Crystal; Space group; Case; Method; Remark; Result; lab value
novgorodovaite (CaCH2O3Cl); -; neutral native C interstitial (C_i), 32-atom cell, from the pure elements; PET-OMAD-S+D3(BJ) (machine-learned potential); -; defect formation enthalpy ΔHf 4.31 eV; -
rocksalt TiN(001) slab; #225; 10.5 Å film; r2SCAN; -; near-Fermi-level density of states (DOS, window half-width ≈ 0.2 eV) 0.417 states/eV per atom; -
delta′-NbN(10-10) slab; -; 10.3 Å film; PBE; -; "average distance from each atom to its closest neighbor 2.170 Å; z_max − z_min of the slab's atomic positions 9.076 Å; minimum distance between any two atoms 2.134 Å"; -
tetragonal TaRuN(100) slab; #129; 4.5 Å film; PBEsol; -; calculated band gap 0.00 eV; -
Pd3PtTe4; P-3m1; (10-10) surface, 10.8 Å film; r2SCAN; doubtful; near-Fermi-level density of states (DOS, window half-width ≈ 0.2 eV) 0.461 states/eV per atom; -
cubic Rh; #225; -; PBEsol; -; "lattice parameter a 3.783 Å; density 12.63 g cm⁻³; average distance from each atom to its closest neighbor 2.675 Å; minimum distance between any two atoms 2.675 Å"; a = 3.795 Å (fcc), density = 12.41 g/cm³ (ccp, 293 K)
hexagonal Al3B3N3SbP2; #189; -; vdW-DF-cx; doubtful: it includes the strain energy of another functional's geometry; formation energy per atom -0.28 eV/atom; -
tetragonal BaSr3Zr2Sn2O12; #107; -; rigid-ion Morse (force field); -; frequency of the highest optical mode at Γ in the computed cell 971.8 1/cm; -
tetragonal MgGaAlSe4; #82; neutral antisite Ga on the Al sublattice (Ga_Al), 35-atom cell; PBEsol; -; "mean outward relaxation of the nearest neighbours around the defect 0.018 Å; greatest distance moved by any host atom 0.029 Å"; -
HfTa2C3; I4/mmm; -; r2SCAN; -; "lattice parameter a 3.196 Å; unit cell dimension c 13.53 Å; density 13.85 g cm⁻³; average distance from each atom to its closest neighbor 2.239 Å; minimum distance between any two atoms 2.230 Å"; -
trigonal W2S3Se; #156; Ta at the W position (Ta_W) (next to 3 S and 3 Se), 1 in 8; PBE+D3(BJ); -; "lattice parameter a 3.208 Å; unit cell dimension c 12.18 Å; average distance from the impurity site to the 6 nearest atoms 2.492 Å; per-atom volume change ΔV/V0 0.572 %"; -
orthorhombic RhIr3O8; #65; neutral antisite Rh on the Ir sublattice (Rh_Ir) (site 2 of 2), 24-atom cell; RPBE; -; near-Fermi-level density of states (DOS, window half-width ≈ 0.4 eV) 0.474 states/eV per atom; -
monoclinic HfO2(010) slab; #14; 5.2 Å film; AM05; doubtful: it includes the strain energy of another functional's geometry; surface formation energy 2.52 J m⁻²; -
ZnAl2O4 spinel; Fd-3m; In substituting for Al, 1 in 8; HSE06@PBE; -; "calculated largest gap near EF 5.058 eV; calculated HOMO-LUMO energy gap ΔEHL 5.058 eV"; -
monoclinic KHS(010) slab; #11; 7.3 Å film; PBEsol; -; ionisation energy 4.81 eV; -
orthorhombic WMoC(010) slab; #33; 9.1 Å film; r2SCAN; -; near-Fermi-level density of states (DOS, window half-width ≈ 0.2 eV) 0.548 states/eV per atom; -